Computed values

crystal  space group  method  hyperbolic window width [eV]  interband ε2 averaged over 800–2500 nm
La3Mg7Rh4  C2/m  r2SCAN meta-GGA  0.00  45